Relaxed structures from a DFT study of Al on Ge's site in free-standing monolayer GeSe (puckered)

They can include metastable forms and reference structures, such as a clean host or a free molecule. Learned potentials proposed many of the starting structures, and made any amorphous part.

A slab (AlGe49Se50, charge -1), relaxed in r2SCAN+rVV10:
100
Lattice="18.8253 0 0 0 23.1651 0 0 0 19" pbc="T T F"
Se 1.959 21.156 7.409
Ge 0.201 23.032 7.458
Ge 3.829 22.947 7.575
Ge 18.794 18.441 7.717
Ge 3.796 18.467 7.78
Ge 7.572 18.453 7.827
Se 5.745 21.296 7.823
Ge 7.561 23.11 7.819
Ge 3.775 13.847 7.888
Ge 15.043 13.844 7.948
Ge 18.819 13.847 7.906
Ge 7.543 13.875 7.938
Se 1.894 16.747 7.9
Ge 11.325 18.514 7.893
Ge 15.095 18.535 7.895
Ge 11.344 23.145 7.939
Se 5.578 2.871 7.982
Ge 3.682 4.608 7.996
Ge 7.499 4.573 7.977
Ge 11.343 4.561 8.05
Ge 3.759 9.211 7.99
Ge 7.52 9.182 8.002
Ge 11.265 9.193 8.01
Ge 15.043 9.245 8.028
Ge 18.813 9.242 8.012
Ge 11.307 13.864 7.958
Se 5.681 16.728 7.963
Se 9.467 16.739 8.002
Se 16.905 16.716 7.972
Se 9.455 21.407 7.987
Se 13.248 21.452 8.04
Ge 15.164 0.066 8.052
Se 1.81 2.922 8.092
Se 9.414 2.864 8.088
Ge 15.15 4.481 8.107
Ge 18.752 4.564 8.054
Se 1.883 12.126 8.067
Se 5.667 12.135 8.072
Se 9.422 12.146 8.105
Se 13.163 12.111 8.123
Se 16.932 12.124 8.095
Se 13.217 16.808 8.054
Se 17.056 21.521 8.079
Se 13.212 2.823 8.243
Se 9.393 7.449 8.175
Se 1.865 7.512 8.154
Se 5.63 7.475 8.166
Se 13.165 7.5 8.153
Se 16.924 7.538 8.18
Se 17.013 2.763 8.459
Al 1.214 0.97 9.571
Ge 1.82 20.918 9.888
Se 3.601 0.298 10.045
Se 0.045 19.072 10.131
Se 3.728 19.147 10.202
Se 7.432 0.504 10.276
Se 0.016 14.498 10.335
Se 3.767 14.498 10.317
Se 7.533 19.063 10.264
Se 11.314 19.104 10.332
Se 15.136 19.159 10.344
Ge 5.64 20.814 10.304
Se 11.25 0.48 10.41
Ge 5.409 2.124 10.364
Se 7.476 5.086 10.445
Se 7.522 9.843 10.436
Se 3.769 9.858 10.429
Se 7.538 14.504 10.377
Se 11.316 14.504 10.396
Se 15.068 14.483 10.386
Ge 1.893 16.246 10.378
Ge 5.645 16.235 10.426
Ge 16.955 16.226 10.435
Ge 9.408 20.798 10.436
Se 15.081 0.434 10.54
Ge 9.343 2.205 10.516
Se 3.73 5.138 10.464
Se 11.281 5.151 10.496
Se 15.042 5.242 10.516
Se 18.816 5.232 10.507
Se 11.27 9.822 10.454
Se 0.005 9.865 10.457
Se 15.049 9.854 10.477
Ge 1.893 11.592 10.534
Ge 5.65 11.583 10.532
Ge 9.428 16.236 10.468
Ge 13.202 16.231 10.508
Ge 13.227 20.86 10.478
Ge 17.074 20.868 10.482
Ge 5.611 6.838 10.618
Ge 9.359 6.826 10.621
Ge 1.882 6.913 10.616
Ge 13.15 6.925 10.607
Ge 16.946 6.954 10.643
Ge 9.404 11.565 10.559
Ge 13.15 11.561 10.579
Ge 16.939 11.585 10.56
Ge 13.194 2.134 10.681
Ge 16.854 2.405 10.994
Se 0.098 1.302 11.591

A slab (AlGe49Se50, charge -1), relaxed in r2SCAN+rVV10:
100
Lattice="18.8253 0 0 0 23.1651 0 0 0 19" pbc="T T F"
Se 1.875 2.983 7.886
Ge 11.298 23.034 8.141
Ge 15.033 23.02 8.122
Ge 18.791 23.086 8.086
Se 5.752 2.858 8.179
Ge 15.115 4.539 8.174
Ge 7.653 4.579 8.187
Ge 11.378 4.577 8.206
Ge 3.856 4.67 8.182
Ge 0.078 9.177 8.234
Ge 15.02 9.376 8.228
Ge 15.042 13.937 8.248
Ge 0.037 18.49 8.21
Ge 3.778 18.504 8.239
Ge 11.235 18.526 8.242
Ge 15.054 18.486 8.21
Se 13.156 21.261 8.245
Ge 3.754 0.137 8.258
Ge 7.545 0.058 8.262
Se 16.913 2.747 8.279
Se 9.515 2.841 8.312
Se 13.218 2.829 8.307
Ge 7.492 9.178 8.346
Ge 11.335 9.227 8.287
Ge 3.785 13.821 8.309
Ge 7.48 13.79 8.295
Ge 0.039 13.878 8.273
Ge 11.206 13.92 8.275
Se 13.145 16.778 8.344
Ge 7.467 18.542 8.259
Se 16.952 21.314 8.252
Se 9.386 21.359 8.306
Se 1.932 21.476 8.318
Se 9.444 7.508 8.407
Se 13.245 7.544 8.406
Se 16.905 7.67 8.368
Se 13.123 12.245 8.38
Se 16.94 12.198 8.381
Se 1.915 16.765 8.387
Se 5.632 16.772 8.425
Se 9.329 16.812 8.391
Se 16.971 16.772 8.35
Se 5.597 21.561 8.424
Se 5.637 7.413 8.498
Ge 3.619 8.985 8.454
Se 5.616 12.049 8.484
Se 1.901 12.13 8.458
Se 9.387 12.111 8.455
Ge 18.741 4.563 8.653
Se 1.71 7.292 8.769
Al 1.72 2.271 10.152
Se 0 0.569 10.532
Se 15.022 0.373 10.563
Se 11.334 0.467 10.59
Se 3.87 4.885 10.647
Se 15.277 5.141 10.603
Se 0.031 19.12 10.649
Se 7.544 0.609 10.67
Se 3.646 0.936 10.715
Ge 13.224 2.164 10.741
Ge 16.862 2.21 10.727
Ge 5.603 2.641 10.68
Se 7.674 5.08 10.669
Se 11.433 5.164 10.659
Se 11.322 9.831 10.736
Se 15.029 9.937 10.69
Se 18.783 9.88 10.684
Se 0.008 14.486 10.72
Se 7.503 14.452 10.732
Se 11.247 14.531 10.72
Se 15.049 14.515 10.701
Se 3.76 19.149 10.675
Se 11.253 19.091 10.683
Se 15.071 19.078 10.656
Se 7.475 19.185 10.702
Ge 13.163 20.81 10.723
Ge 16.942 20.82 10.724
Ge 9.468 2.227 10.773
Ge 9.519 6.849 10.837
Ge 13.391 6.838 10.836
Ge 17.032 7.123 10.802
Se 3.73 9.743 10.843
Se 7.529 9.751 10.797
Ge 13.148 11.635 10.834
Ge 16.921 11.632 10.835
Se 3.766 14.461 10.753
Ge 1.897 16.2 10.848
Ge 9.347 16.228 10.844
Ge 13.15 16.248 10.802
Ge 16.952 16.225 10.811
Ge 1.886 20.878 10.77
Ge 9.392 20.888 10.769
Ge 5.641 6.642 10.913
Ge 1.888 11.523 10.91
Ge 5.622 11.457 10.939
Ge 9.401 11.501 10.906
Ge 5.639 16.186 10.877
Ge 5.613 20.911 10.854
Se 0.437 4.084 11.094
Ge 0.856 6.672 11.114

A slab (AlGe49Se50, charge -1), relaxed in HSE06:
100
Lattice="18.9911 0 0 0 23.0254 0 0 0 19" pbc="T T F"
Se 2.094 2.503 7.849
Ge 3.879 4.339 7.983
Ge 7.701 4.519 8.134
Ge 11.427 4.486 8.14
Se 16.994 7.61 8.071
Ge 15.14 9.341 8.11
Ge 18.923 0.004 8.19
Se 5.861 2.736 8.237
Ge 15.138 4.477 8.163
Se 9.498 7.509 8.248
Se 13.285 7.543 8.243
Ge 0.071 9.079 8.195
Ge 7.566 9.212 8.175
Ge 11.394 9.248 8.154
Ge 0.022 13.793 8.249
Ge 15.223 13.825 8.246
Ge 3.741 0.256 8.287
Se 13.25 2.712 8.307
Se 9.544 2.77 8.319
Se 5.692 7.439 8.263
Ge 3.631 8.989 8.292
Se 9.466 12.121 8.347
Se 17.114 12.069 8.329
Se 13.276 12.155 8.329
Ge 3.781 13.792 8.268
Ge 7.535 13.804 8.265
Ge 11.368 13.877 8.286
Ge 0.022 18.419 8.268
Ge 11.395 18.37 8.333
Ge 15.203 18.391 8.309
Ge 3.788 18.45 8.294
Se 1.911 21.434 8.341
Ge 7.594 22.818 8.258
Ge 11.378 22.881 8.278
Ge 15.166 22.959 8.286
Se 17.057 2.866 8.436
Se 5.655 12.042 8.377
Se 1.904 12.065 8.37
Se 13.315 16.639 8.405
Se 1.901 16.687 8.398
Se 5.673 16.725 8.412
Se 9.472 16.676 8.413
Se 17.123 16.689 8.398
Ge 7.571 18.467 8.372
Se 9.526 21.116 8.445
Se 13.299 21.188 8.399
Se 17.069 21.232 8.37
Se 1.807 7.176 8.547
Se 5.718 21.162 8.451
Ge 18.683 4.861 8.869
Al 1.777 2.227 10.17
Ge 17.301 6.54 10.354
Se 4.019 4.928 10.478
Se 7.697 5.14 10.576
Se 11.442 5.183 10.563
Se 15.17 5.18 10.551
Se 7.581 9.726 10.639
Se 18.962 9.694 10.636
Se 11.389 9.796 10.619
Se 15.184 9.77 10.588
Se 7.611 0.492 10.689
Se 11.386 0.475 10.719
Se 15.149 0.477 10.733
Se 18.976 0.628 10.651
Ge 5.808 2.357 10.733
Ge 5.756 6.783 10.682
Ge 9.562 6.902 10.688
Ge 13.332 6.933 10.691
Se 3.762 9.68 10.705
Se 0.01 14.345 10.71
Se 15.23 14.346 10.714
Se 3.784 14.363 10.72
Se 7.554 14.374 10.721
Se 0.042 19.038 10.709
Se 3.756 19.013 10.744
Se 3.703 0.852 10.783
Ge 9.505 2.211 10.786
Ge 13.271 2.22 10.773
Ge 1.853 11.406 10.811
Ge 5.653 11.417 10.814
Ge 17.106 11.449 10.774
Ge 9.47 11.486 10.781
Ge 13.312 11.508 10.77
Se 11.386 14.359 10.75
Ge 1.894 16.088 10.843
Ge 17.12 16.076 10.846
Se 11.43 18.887 10.798
Se 15.226 18.947 10.766
Ge 17.096 20.716 10.823
Ge 1.912 20.804 10.796
Ge 17.009 2.305 10.857
Ge 5.668 16.108 10.853
Ge 9.468 16.097 10.851
Ge 13.313 16.065 10.852
Se 7.603 18.896 10.852
Ge 9.518 20.614 10.907
Ge 5.719 20.685 10.872
Ge 13.307 20.654 10.863
Ge 2.038 6.377 10.976
Se 0.712 4.146 11.151

A slab (AlGe49Se50, charge -1), relaxed in HSE06:
100
Lattice="18.9911 0 0 0 23.0254 0 0 0 19" pbc="T T F"
Se 1.976 20.98 7.395
Ge 0.212 22.857 7.458
Ge 3.848 22.782 7.586
Ge 18.96 18.318 7.725
Ge 3.825 18.344 7.783
Ge 7.633 18.34 7.836
Se 5.786 21.142 7.818
Ge 7.62 22.961 7.836
Ge 3.808 13.769 7.888
Ge 7.61 13.798 7.94
Ge 15.171 13.765 7.947
Ge 18.981 13.767 7.905
Se 1.907 16.619 7.88
Se 5.731 16.605 7.942
Se 17.045 16.594 7.948
Ge 11.42 18.403 7.903
Ge 15.219 18.417 7.903
Se 5.617 2.838 7.99
Ge 7.56 4.536 7.99
Ge 3.708 4.58 8.012
Ge 7.59 9.127 7.996
Ge 11.363 9.136 8.01
Ge 3.794 9.162 7.986
Ge 15.171 9.196 8.026
Ge 18.976 9.196 8.008
Se 1.898 12.044 8.04
Se 5.718 12.054 8.048
Ge 11.401 13.785 7.958
Se 9.546 16.625 7.987
Se 13.325 16.689 8.036
Se 9.533 21.262 7.981
Se 13.363 21.306 8.037
Ge 11.443 23.002 7.961
Ge 15.301 0.055 8.073
Se 9.494 2.823 8.085
Se 1.819 2.895 8.109
Ge 15.294 4.44 8.123
Ge 11.445 4.519 8.057
Ge 18.914 4.536 8.069
Se 5.682 7.42 8.144
Se 13.279 7.442 8.136
Se 1.882 7.464 8.135
Se 13.273 12.029 8.098
Se 17.076 12.04 8.069
Se 9.504 12.064 8.082
Se 17.204 21.355 8.071
Se 13.335 2.78 8.239
Se 9.476 7.386 8.157
Se 17.069 7.491 8.156
Se 17.17 2.726 8.48
Al 1.23 0.938 9.58
Ge 1.835 20.765 9.876
Se 3.623 0.256 10.057
Se 0.042 18.918 10.145
Se 3.756 18.994 10.21
Se 7.491 0.475 10.293
Se 0.011 14.393 10.337
Se 3.799 14.394 10.321
Se 7.593 18.926 10.277
Se 11.406 18.969 10.345
Ge 5.676 20.672 10.299
Se 11.347 0.453 10.433
Ge 5.45 2.092 10.369
Se 3.804 9.795 10.425
Se 7.589 9.776 10.43
Se 7.603 14.403 10.381
Se 11.41 14.402 10.399
Se 15.195 14.38 10.388
Ge 1.906 16.143 10.359
Ge 5.694 16.135 10.407
Ge 17.1 16.124 10.413
Se 15.26 19.01 10.356
Ge 9.486 20.666 10.431
Ge 9.42 2.182 10.514
Se 7.542 5.046 10.453
Se 3.768 5.12 10.472
Se 11.381 5.105 10.5
Se 15.179 5.205 10.524
Se 18.978 5.219 10.511
Se 0.002 9.803 10.454
Se 11.367 9.754 10.453
Se 15.176 9.79 10.475
Ge 1.909 11.532 10.507
Ge 5.703 11.52 10.507
Ge 9.485 11.5 10.536
Ge 17.083 11.523 10.535
Ge 9.508 16.139 10.453
Ge 13.312 16.129 10.491
Ge 13.344 20.726 10.475
Ge 17.214 20.716 10.476
Se 15.214 0.403 10.56
Ge 5.665 6.811 10.599
Ge 9.446 6.783 10.604
Ge 1.898 6.896 10.599
Ge 13.266 6.884 10.59
Ge 17.091 6.934 10.621
Ge 13.261 11.498 10.556
Ge 13.318 2.106 10.678
Ge 17.031 2.374 11.013
Se 0.109 1.26 11.605

A slab (AlGe49Se50, charge -2, net moment 1 μB), relaxed in r2SCAN+rVV10:
100
Lattice="18.8253 0 0 0 23.1651 0 0 0 19" pbc="T T F"
Ge 0.638 23.093 7.458
Se 1.937 20.916 7.8
Ge 3.391 23.024 7.775
Ge 7.523 22.913 8.043
Se 5.756 21.148 8.114
Se 5.582 2.916 8.226
Se 1.802 3.135 8.218
Ge 7.51 4.594 8.229
Ge 18.776 18.441 8.186
Ge 3.812 18.455 8.217
Ge 11.333 23.028 8.213
Se 9.413 2.877 8.325
Ge 15.11 4.533 8.344
Ge 11.33 4.576 8.298
Ge 3.752 4.725 8.253
Ge 18.688 4.714 8.332
Se 1.886 16.73 8.343
Ge 11.327 18.441 8.335
Ge 7.554 18.49 8.288
Ge 15.104 18.531 8.343
Se 9.478 21.285 8.338
Se 17.038 21.438 8.349
Ge 15.173 23.076 8.283
Ge 3.759 9.277 8.396
Ge 7.529 9.271 8.414
Ge 11.265 9.275 8.42
Ge 15.034 9.322 8.45
Ge 18.808 9.3 8.42
Ge 3.773 13.896 8.373
Ge 7.542 13.918 8.429
Ge 15.05 13.876 8.439
Ge 18.82 13.891 8.395
Se 5.696 16.713 8.423
Se 16.898 16.692 8.443
Se 13.218 21.342 8.379
Se 13.197 2.846 8.458
Se 9.395 7.531 8.521
Se 1.865 7.565 8.502
Se 5.642 7.556 8.52
Se 13.159 7.575 8.508
Se 16.911 7.606 8.544
Se 1.884 12.166 8.527
Se 5.661 12.171 8.528
Ge 11.309 13.914 8.454
Se 9.46 16.698 8.466
Se 13.23 16.756 8.511
Se 16.996 2.836 8.59
Se 13.165 12.145 8.577
Se 9.423 12.187 8.56
Se 16.94 12.151 8.553
Al 1.393 1.108 9.587
Se 3.649 0.363 10.286
Ge 1.849 20.856 10.292
Se 7.446 0.48 10.48
Ge 5.466 2.117 10.606
Se 0.026 19.067 10.594
Se 3.753 19.13 10.632
Ge 5.665 20.85 10.567
Se 11.253 0.487 10.657
Ge 9.33 2.179 10.742
Se 3.738 5.149 10.739
Se 7.484 5.092 10.708
Se 7.553 19.032 10.731
Ge 17.045 20.92 10.746
Se 15.072 0.464 10.755
Se 11.274 5.145 10.758
Se 15.03 5.225 10.785
Se 18.803 5.234 10.809
Se 3.768 9.857 10.849
Se 0.02 14.514 10.824
Se 3.766 14.521 10.8
Ge 1.893 16.285 10.815
Se 11.321 19.07 10.768
Se 15.119 19.141 10.777
Ge 9.419 20.77 10.81
Ge 13.219 20.835 10.837
Ge 13.193 2.148 10.891
Ge 5.63 6.836 10.946
Ge 9.364 6.82 10.938
Ge 1.882 6.908 10.942
Ge 13.139 6.905 10.934
Se 11.269 9.832 10.879
Se 0.009 9.859 10.878
Se 7.525 9.859 10.864
Se 15.044 9.863 10.91
Se 7.533 14.5 10.872
Se 11.321 14.486 10.898
Se 15.078 14.465 10.883
Ge 9.426 16.246 10.922
Ge 16.947 16.234 10.902
Ge 5.658 16.256 10.882
Ge 16.916 6.943 10.985
Ge 1.892 11.592 10.978
Ge 5.647 11.592 10.973
Ge 9.41 11.586 11.002
Ge 13.142 11.581 11.022
Ge 16.941 11.585 11.005
Ge 13.21 16.224 10.964
Ge 16.885 2.377 11.104
Se 0.098 1.147 11.542

A slab (AlGe49Se50, charge +1), relaxed in HSE06:
100
Lattice="18.9911 0 0 0 23.0254 0 0 0 19" pbc="T T F"
Se 17.101 7.683 7.702
Ge 15.252 4.455 7.947
Ge 15.154 9.374 7.927
Se 1.721 3.189 7.993
Se 13.348 7.527 8.014
Ge 0.177 9.166 8.01
Ge 11.406 9.225 8.015
Ge 7.68 4.632 8.105
Ge 11.483 4.56 8.052
Ge 7.611 9.201 8.116
Ge 0.044 13.82 8.141
Ge 11.368 13.788 8.133
Ge 15.197 13.824 8.09
Ge 18.961 22.883 8.121
Ge 11.376 22.971 8.148
Ge 3.735 0.056 8.229
Ge 7.57 0.055 8.205
Se 9.551 2.867 8.24
Se 5.697 2.953 8.216
Ge 3.881 4.8 8.171
Se 5.706 7.415 8.235
Se 9.526 7.469 8.151
Ge 3.667 8.975 8.231
Se 9.492 12.009 8.219
Se 13.295 12.081 8.193
Se 17.118 12.098 8.17
Ge 7.551 13.698 8.152
Ge 3.819 13.754 8.184
Ge 0.028 18.362 8.197
Ge 3.82 18.353 8.211
Ge 7.557 18.357 8.191
Ge 11.336 18.365 8.168
Ge 15.176 18.374 8.181
Ge 15.174 22.889 8.179
Se 13.355 2.787 8.254
Se 5.659 11.946 8.283
Se 1.914 12.059 8.272
Se 1.929 16.628 8.317
Se 5.696 16.611 8.349
Se 9.438 16.624 8.31
Se 13.259 16.652 8.273
Se 17.1 16.655 8.282
Se 13.255 21.192 8.271
Se 17.094 21.158 8.304
Se 9.437 21.302 8.322
Se 17.122 2.729 8.387
Se 1.927 21.26 8.373
Se 5.619 21.405 8.421
Se 1.78 7.171 8.521
Ge 18.816 4.488 8.965
Ge 17.528 6.691 9.901
Al 1.715 2.24 10.22
Se 15.434 5.331 10.302
Se 15.256 9.708 10.419
Se 11.556 5.24 10.472
Ge 13.441 7.026 10.466
Se 11.454 9.702 10.498
Se 18.938 9.717 10.458
Se 15.136 0.382 10.641
Se 0.002 0.551 10.594
Se 11.403 0.56 10.603
Se 7.588 0.68 10.637
Se 7.711 5.189 10.568
Ge 9.629 6.935 10.615
Se 3.748 9.646 10.645
Se 7.623 9.689 10.585
Ge 13.348 11.438 10.637
Ge 17.103 11.487 10.609
Se 7.587 14.238 10.618
Se 11.38 14.3 10.601
Se 15.186 14.332 10.562
Se 18.988 14.327 10.612
Se 11.336 18.933 10.623
Se 15.169 18.916 10.649
Se 7.555 18.99 10.647
Se 3.667 0.909 10.681
Ge 13.326 2.223 10.726
Ge 9.544 2.351 10.713
Ge 5.743 2.501 10.689
Se 3.975 5.128 10.668
Ge 5.839 6.93 10.708
Ge 1.863 11.415 10.71
Ge 5.678 11.385 10.734
Ge 9.536 11.43 10.67
Se 3.802 14.283 10.651
Ge 13.278 16.048 10.722
Ge 17.086 16.06 10.735
Se 0.014 18.901 10.667
Se 3.808 18.929 10.676
Ge 13.251 20.648 10.742
Ge 1.911 16.034 10.773
Ge 5.709 15.99 10.8
Ge 9.462 16 10.76
Ge 1.9 20.636 10.831
Ge 17.083 20.615 10.774
Ge 9.467 20.7 10.776
Ge 16.988 2.131 10.858
Ge 5.665 20.689 10.859
Ge 1.917 6.535 10.996
Se 0.65 4.132 11.298

A slab (AlGe49Se50, net moment 1 μB), relaxed in HSE06:
100
Lattice="18.9911 0 0 0 23.0254 0 0 0 19" pbc="T T F"
Se 1.947 2.838 7.859
Se 17.014 7.613 7.891
Ge 3.883 4.502 8.006
Ge 15.187 4.487 8.037
Ge 15.129 9.345 7.998
Ge 7.687 4.531 8.083
Ge 11.448 4.515 8.069
Se 13.289 7.535 8.102
Ge 0.107 9.077 8.078
Ge 7.574 9.202 8.111
Ge 11.373 9.237 8.055
Ge 15.204 13.814 8.131
Ge 18.949 22.969 8.111
Ge 3.779 0.118 8.244
Se 5.802 2.78 8.198
Se 13.308 2.757 8.249
Se 5.706 7.419 8.221
Se 9.496 7.484 8.174
Ge 3.653 8.955 8.218
Se 13.274 12.115 8.233
Se 17.106 12.068 8.22
Ge 0.025 13.786 8.156
Ge 3.782 13.757 8.187
Ge 7.529 13.753 8.174
Ge 11.359 13.833 8.173
Ge 0.02 18.391 8.193
Ge 3.795 18.396 8.21
Ge 7.556 18.4 8.235
Ge 11.364 18.373 8.21
Ge 15.191 18.384 8.2
Ge 11.386 22.92 8.178
Ge 15.175 22.922 8.181
Ge 7.601 22.98 8.219
Se 9.558 2.793 8.254
Se 1.896 12.039 8.289
Se 5.647 11.992 8.293
Se 9.468 12.073 8.251
Se 13.282 16.649 8.296
Se 1.91 16.658 8.321
Se 5.676 16.659 8.343
Se 9.443 16.656 8.319
Se 17.109 16.67 8.298
Se 9.481 21.208 8.34
Se 13.281 21.182 8.292
Se 17.087 21.2 8.292
Se 1.922 21.345 8.316
Se 17.094 2.821 8.367
Se 5.65 21.339 8.412
Se 1.8 7.144 8.492
Ge 18.832 4.675 8.794
Al 1.773 2.226 10.134
Ge 17.365 6.586 10.131
Se 15.243 5.261 10.425
Se 4.013 4.993 10.512
Se 7.701 5.137 10.533
Se 11.48 5.203 10.491
Se 15.2 9.734 10.483
Se 18.941 9.676 10.519
Se 11.399 9.757 10.528
Se 15.158 0.436 10.636
Se 11.41 0.504 10.628
Se 0.004 0.593 10.574
Ge 9.572 6.903 10.624
Ge 13.342 6.988 10.556
Se 3.75 9.647 10.631
Se 7.592 9.715 10.577
Se 3.781 14.316 10.646
Se 7.56 14.309 10.635
Se 11.372 14.345 10.638
Se 15.202 14.34 10.597
Se 18.988 14.332 10.618
Se 0.023 18.969 10.648
Se 7.624 0.566 10.656
Se 3.695 0.853 10.714
Ge 13.309 2.215 10.717
Ge 9.544 2.267 10.727
Ge 5.784 2.401 10.686
Ge 5.794 6.827 10.663
Ge 1.85 11.384 10.728
Ge 5.65 11.394 10.737
Ge 17.1 11.447 10.662
Ge 9.485 11.468 10.695
Ge 13.312 11.473 10.677
Ge 13.293 16.065 10.745
Ge 17.098 16.066 10.747
Se 11.379 18.908 10.67
Se 15.198 18.931 10.662
Se 3.777 18.978 10.666
Se 7.565 18.958 10.698
Ge 17.016 2.224 10.804
Ge 5.672 16.044 10.79
Ge 1.893 16.054 10.771
Ge 9.453 16.055 10.768
Ge 13.281 20.649 10.76
Ge 1.895 20.724 10.771
Ge 5.68 20.695 10.843
Ge 9.491 20.662 10.797
Ge 17.088 20.669 10.754
Ge 2.002 6.425 10.946
Se 0.692 4.142 11.141

A slab (AlGe49Se50, net moment 1 μB), relaxed in HSE06:
100
Lattice="18.9911 0 0 0 23.0254 0 0 0 19" pbc="T T F"
Se 1.939 2.889 7.853
Se 17.008 7.65 7.899
Ge 3.876 4.541 7.998
Ge 15.179 4.527 8.044
Ge 15.122 9.382 8.012
Ge 7.682 4.562 8.078
Ge 11.444 4.554 8.076
Se 13.285 7.57 8.115
Ge 0.103 9.116 8.084
Ge 7.572 9.242 8.122
Ge 11.369 9.272 8.068
Ge 15.199 13.845 8.14
Ge 18.949 23.001 8.102
Ge 3.777 0.145 8.228
Se 5.795 2.815 8.183
Se 5.703 7.461 8.227
Se 9.492 7.521 8.183
Ge 3.651 8.998 8.225
Se 13.27 12.146 8.244
Se 17.102 12.1 8.23
Ge 0.021 13.818 8.162
Ge 3.779 13.789 8.192
Ge 7.528 13.783 8.178
Ge 11.356 13.864 8.18
Ge 0.017 18.421 8.185
Ge 3.795 18.424 8.201
Ge 7.555 18.43 8.231
Ge 11.36 18.406 8.21
Ge 15.187 18.414 8.198
Ge 7.599 23.017 8.213
Ge 11.384 22.953 8.172
Ge 15.172 22.955 8.177
Se 9.556 2.828 8.253
Se 13.304 2.796 8.258
Se 5.643 12.024 8.301
Se 1.893 12.072 8.297
Se 9.466 12.104 8.261
Se 1.908 16.688 8.316
Se 5.675 16.688 8.342
Se 9.442 16.687 8.322
Se 13.278 16.682 8.296
Se 17.105 16.7 8.296
Se 9.479 21.243 8.332
Se 13.28 21.215 8.29
Se 17.085 21.235 8.287
Se 1.918 21.373 8.305
Se 17.088 2.863 8.367
Se 5.65 21.374 8.402
Se 1.796 7.186 8.489
Ge 18.811 4.724 8.813
Al 1.774 2.26 10.122
Ge 17.352 6.636 10.143
Se 15.238 5.295 10.436
Se 4.006 5.029 10.507
Se 7.694 5.165 10.531
Se 11.472 5.235 10.5
Se 18.939 9.712 10.527
Se 11.395 9.79 10.541
Se 15.197 9.764 10.496
Se 11.407 0.534 10.623
Se 15.158 0.469 10.632
Se 0.004 0.628 10.564
Ge 9.562 6.934 10.631
Ge 13.335 7.023 10.568
Se 3.746 9.68 10.64
Se 7.588 9.751 10.589
Se 7.558 14.342 10.638
Se 3.779 14.354 10.65
Se 11.37 14.38 10.643
Se 15.198 14.378 10.605
Se 18.986 14.37 10.623
Se 0.019 19.002 10.64
Se 7.618 0.6 10.651
Se 3.692 0.882 10.699
Ge 13.305 2.244 10.722
Ge 9.54 2.298 10.725
Ge 5.775 2.436 10.671
Ge 5.788 6.857 10.667
Ge 1.848 11.42 10.737
Ge 5.645 11.43 10.746
Ge 9.482 11.502 10.707
Ge 13.309 11.505 10.689
Ge 17.095 11.48 10.672
Ge 13.289 16.103 10.747
Ge 17.096 16.104 10.748
Se 11.376 18.946 10.668
Se 3.777 19.012 10.655
Se 7.561 18.996 10.692
Se 15.197 18.965 10.659
Ge 17.087 20.703 10.748
Ge 17.018 2.26 10.804
Ge 1.891 16.092 10.769
Ge 5.671 16.079 10.791
Ge 9.45 16.088 10.771
Ge 5.677 20.731 10.832
Ge 9.487 20.7 10.789
Ge 13.279 20.682 10.758
Ge 1.894 20.754 10.761
Ge 1.994 6.459 10.94
Se 0.689 4.168 11.147

A slab (AlGe49Se50, charge -1), relaxed in HSE06:
100
Lattice="18.9911 0 0 0 23.0254 0 0 0 19" pbc="T T F"
Se 2.1 2.512 7.844
Ge 3.887 4.344 7.975
Ge 7.706 4.525 8.132
Ge 11.433 4.494 8.141
Se 17 7.615 8.089
Ge 15.147 9.349 8.129
Ge 18.928 0.006 8.185
Se 5.868 2.74 8.228
Ge 15.144 4.483 8.163
Ge 0.076 9.085 8.213
Ge 7.572 9.224 8.195
Ge 11.399 9.258 8.175
Ge 3.749 0.253 8.284
Se 13.256 2.719 8.303
Se 9.551 2.778 8.313
Se 5.698 7.452 8.273
Se 9.503 7.52 8.261
Se 13.29 7.553 8.256
Ge 3.637 9 8.31
Ge 0.028 13.797 8.274
Ge 3.787 13.797 8.294
Ge 7.54 13.808 8.292
Ge 15.228 13.829 8.269
Ge 11.373 13.881 8.31
Ge 0.028 18.42 8.278
Ge 3.794 18.45 8.304
Ge 11.401 18.37 8.341
Ge 15.209 18.39 8.318
Se 1.915 21.434 8.339
Ge 7.601 22.822 8.255
Ge 11.384 22.882 8.273
Ge 15.172 22.962 8.282
Se 17.065 2.877 8.438
Se 5.66 12.047 8.405
Se 1.91 12.07 8.396
Se 9.471 12.126 8.374
Se 17.121 12.074 8.353
Se 13.281 12.16 8.353
Se 13.32 16.639 8.422
Se 1.907 16.688 8.415
Se 5.678 16.723 8.429
Se 9.477 16.676 8.429
Se 17.129 16.69 8.414
Ge 7.576 18.464 8.38
Se 9.531 21.117 8.443
Se 13.305 21.191 8.397
Se 17.073 21.234 8.369
Se 5.718 21.174 8.453
Se 1.815 7.185 8.555
Ge 18.693 4.867 8.876
Al 1.786 2.23 10.164
Ge 17.305 6.534 10.367
Se 4.026 4.929 10.471
Se 18.984 0.632 10.643
Se 7.702 5.139 10.577
Se 11.445 5.183 10.566
Se 15.172 5.177 10.554
Se 11.394 9.799 10.642
Se 15.189 9.773 10.608
Se 7.619 0.498 10.684
Se 11.392 0.48 10.713
Se 15.156 0.482 10.729
Ge 5.814 2.361 10.724
Ge 5.761 6.783 10.689
Ge 9.566 6.901 10.698
Ge 13.337 6.932 10.701
Se 3.768 9.681 10.726
Se 7.586 9.729 10.661
Se 18.967 9.693 10.656
Se 0.015 14.354 10.733
Se 3.79 14.372 10.745
Se 7.56 14.383 10.746
Se 15.236 14.353 10.736
Se 0.046 19.047 10.717
Se 3.711 0.855 10.778
Ge 9.512 2.217 10.779
Ge 13.278 2.225 10.769
Ge 1.858 11.405 10.835
Ge 5.657 11.418 10.841
Ge 17.112 11.45 10.798
Ge 9.475 11.488 10.807
Ge 13.318 11.511 10.793
Se 11.392 14.367 10.774
Se 11.435 18.897 10.804
Se 3.761 19.022 10.751
Se 15.23 18.956 10.773
Ge 17.1 20.725 10.823
Ge 1.916 20.814 10.797
Ge 17.017 2.309 10.858
Ge 1.899 16.097 10.863
Ge 5.673 16.117 10.872
Ge 9.474 16.106 10.87
Ge 13.319 16.073 10.871
Ge 17.125 16.084 10.864
Se 7.607 18.907 10.856
Ge 9.524 20.624 10.906
Ge 5.723 20.694 10.875
Ge 13.313 20.664 10.864
Ge 2.049 6.378 10.982
Se 0.725 4.145 11.156
